Calculated properties

| Compound | System | Theory | Remark | Result |
|---|---|---|---|---|
| gas-phase protolysis SiCl(CH3)3 + CH3C(O)OH → SiCl(CH3)2(OC(CH3)(O)) + CH4 | - | r²SCAN-D4//ωB97X-D3(BJ) | the same calculation in ωB97M-V missed its lab check on activation energies | singlet TS enthalpy relative to isolated reactants (T = 298 K) 127.0 kJ mol⁻¹ |
| the gas-phase ligand exchange SiCl2(CH3)2 + Al(CH3)3 → SiCl(CH3)3 + Al(CH3)2Cl | - | r²SCAN-D4//ωB97X-D3(BJ) | not checked against measurements | singlet TS enthalpy relative to isolated reactants (T = 298 K) 79.4 kJ mol⁻¹ |
| homogeneous gas reaction in which Mo(CH₃)₃Cl₂ and Al(CH₃)₃ swap ligands to yield Mo(CH₃)₄Cl and Al(CH₃)₂Cl | - | ωB97M-V//ωB97X-D3(BJ) | not checked against measurements; a lower saddle may exist | enthalpy of the doublet transition state relative to the separated reactants at 298 K -13.0 kJ mol⁻¹ |
| gas-phase abstraction pathway from MoBr₄ + SiCl₃ to MoBr₃ + SiBrCl₃ | - | ωB97M-V//ωB97X-D3(BJ) | this method missed its lab check on activation energies | ΔH‡(298 K) from separated reactants on the quartet surface -34.8 kJ mol⁻¹ |
| homogeneous gas-phase protolytic reaction between RuOF₄ and HCOOH producing RuO(HCOO)F₃ and HF | - | PW6B95-D3(BJ)//ωB97X-D3(BJ) (ωB97X-V for some structures) | the same calculation in ωB97M-V missed its lab check on activation energies; the saddle lies below the separated products | singlet TS enthalpy relative to isolated reactants (T = 298 K) -22.4 kJ mol⁻¹ |
| the gas-phase ligand exchange Si(CH3)4 + GeH4 → SiH(CH3)3 + GeH3CH3 | - | PBE0-D3(BJ)//ωB97X-D3(BJ) | not checked against measurements | singlet TS enthalpy relative to isolated reactants (T = 298 K) 325.3 kJ mol⁻¹ |
| homogeneous gas-phase protolytic reaction between SiH₃N(CH₃)₂ and CH₃CH(CH₃)OH producing SiH₃OCH(CH₃)₂ and HN(CH₃)₂ | - | PBE0-D3(BJ)//ωB97X-D3(BJ) | the same calculation in ωB97M-V missed its lab check on activation energies | singlet TS enthalpy relative to isolated reactants (T = 298 K) 43.6 kJ mol⁻¹ |
| homogeneous gas-phase protolytic reaction between BCl(CH₃)₂ and HCl producing BCl₂CH₃ and CH₄ | - | CCSD(T)//ωB97X-D3(BJ) | the same calculation in ωB97M-V missed its lab check on activation energies | singlet TS enthalpy relative to isolated reactants (T = 298 K) 110.0 kJ mol⁻¹ |
| bimolecular gas-phase O-transfer step from Pt(CH₃)₂(CO)₂ + N₂O to PtO(CH₃)₂(CO)₂ + N₂ | - | CCSD(T)//ωB97X-D3(BJ) | the same calculation in ωB97M-V missed its lab check on activation energies; a far lower saddle may exist; its basis overbinds saddles with such heavy atoms, so the barrier is probably too low | singlet TS enthalpy relative to isolated reactants (T = 298 K) 201.1 kJ mol⁻¹ |
| the gas-phase protolysis Si(CH3)3(N(CH3)2) + CH3C(O)OH → Si(CH3)2(N(CH3)2)(OC(CH3)(O)) + CH4 | - | PW6B95-D3(BJ)//ωB97X-D3(BJ) | the same calculation in ωB97M-V missed its lab check on activation energies | singlet TS enthalpy relative to isolated reactants (T = 298 K) 145.2 kJ mol⁻¹ |
| gas-phase abstraction Rh(EtCp)(cod) + OH → Rh(cyclo[C(CHCH3)CHCHCHCH])(cod) + H2O | cod: 1,5-cyclooctadiene | r²SCAN-D4//ωB97X-D3(BJ) | the same calculation in ωB97M-V missed its lab check on activation energies | enthalpy of the doublet transition state relative to the separated reactants at 298 K -63.6 kJ mol⁻¹ |
| homogeneous gas-phase protolytic reaction between Pt(CH₂CHCH₂)₂ and HBr producing Pt(CH₂CHCH₂)Br and CH₃CHCH₂ | - | r²SCAN-D4//ωB97X-D3(BJ) | the same calculation in ωB97M-V missed its lab check on activation energies | singlet TS enthalpy relative to isolated reactants (T = 298 K) 38.5 kJ mol⁻¹ |
| homogeneous gas-phase protolytic reaction between IrCl(CO)₃ and H₂O₂ producing Ir(OOH)(CO)₃ and HCl | - | PBE0-D3(BJ)//ωB97X-D3(BJ) | the same calculation in ωB97M-V missed its lab check on activation energies; the saddle lies below the separated products | singlet TS enthalpy relative to isolated reactants (T = 298 K) 54.3 kJ mol⁻¹ |
| gas-phase ligand exchange via proton transfer TaCl₅ + CH₃C(O)OH → Ta(CH₃C(O)O)Cl₄ + HCl | - | ωB97M-V//ωB97X-D3(BJ) | this method missed its lab check on activation energies; part of the path wasn't followed, so the barrier may be higher | singlet TS enthalpy relative to isolated reactants (T = 298 K) -12.6 kJ mol⁻¹ |
| gas-phase ligand exchange W((CH3)3CN)2(N(CH3)2)2 + Si2H6 → WH((CH3)3CN)2(N(CH3)2) + CH3N(CH3)SiH2SiH3 | - | r²SCAN-D4//ωB97X-D3(BJ) | not checked against measurements | singlet TS enthalpy relative to isolated reactants (T = 298 K) 38.3 kJ mol⁻¹ |
| the gas-phase oxidative addition RhCl3 + H2S → RhH(SH)Cl3 | - | CCSD(T)//ωB97X-D3(BJ) | the same calculation in ωB97M-V missed its lab check on activation energies; a ground state's spin is unsure; a large T1 diagnostic; its basis overbinds saddles with such heavy atoms, so the barrier is probably too low | ΔH‡(298 K) relative to separated reactants on the triplet surface 5.6 kJ mol⁻¹ |
| RhCl₃ + HBr → RhHBrCl₃ (gas phase, oxidative addition) | - | PW6B95-D3(BJ)//ωB97X-D3(BJ) | the same calculation in ωB97M-V missed its lab check on activation energies; a ground state's spin is unsure | ΔH‡(298 K) relative to separated reactants on the triplet surface 56.9 kJ mol⁻¹ |
| gas-phase protolysis SiH(N(CH3)2)3 + HCl → SiHCl(N(CH3)2)2 + HN(CH3)2 | - | PW6B95-D3(BJ)//ωB97X-D3(BJ) | the same calculation in ωB97M-V missed its lab check on activation energies | singlet TS enthalpy relative to isolated reactants (T = 298 K) -2.3 kJ mol⁻¹ |
| homogeneous gas reaction in which SiH₂ClCH₃ and SiH₄ swap ligands to yield SiH₃Cl and SiH₃CH₃ | - | CCSD(T)//ωB97X-D3(BJ) | not checked against measurements | singlet TS enthalpy relative to isolated reactants (T = 298 K) 277.9 kJ mol⁻¹ |
| gas-phase reaction SiH(CH₃)₂(N(CH₃)₂) + H₂ → SiH₂(CH₃)(N(CH₃)₂) + CH₄ | - | ωB97M-V//ωB97X-D3(BJ) | this method missed its lab check on activation energies | singlet TS enthalpy relative to isolated reactants (T = 298 K) 271.1 kJ mol⁻¹ |
| the gas-phase oxidative addition Rh(Me-amd)(CO) + CH3CH2I → Rh(Me-amd)(C2H5)I(CO) | Me-amd: N,N'-dimethylacetamidinate | r²SCAN-D4//ωB97X-D3(BJ) | the same calculation in ωB97M-V missed its lab check on activation energies; backside and radical paths weren't searched | singlet TS enthalpy relative to isolated reactants (T = 298 K) -66.5 kJ mol⁻¹ |
| gas-phase ligand exchange via proton transfer HfCl₄ + CH₃CH(CH₃)OH → Hf(CH₃CH(CH₃)O)Cl₃ + HCl | - | PBE0-D3(BJ)//ωB97X-D3(BJ) | the same calculation in ωB97M-V missed its lab check on activation energies; the saddle lies below the separated products | singlet TS enthalpy relative to isolated reactants (T = 298 K) -10.8 kJ mol⁻¹ |
| gas-phase ligand exchange PtH2(MeCp)(CH3) + SiH4 → PtH3(MeCp) + SiH3CH3 | - | r²SCAN-D4//ωB97X-D3(BJ) | not checked against measurements; a far lower saddle may exist | singlet TS enthalpy relative to isolated reactants (T = 298 K) 167.1 kJ mol⁻¹ |
| the gas-phase abstraction Co(acac)2 + O → Co(CH3C(O)CHC(CH2)O)(acac) + OH | acac: acetylacetonate | ωB97M-V//ωB97X-D3(BJ) | this method missed its lab check on activation energies | activation enthalpy at 298 K (from separated reactants, sextet path) 19.7 kJ/mol |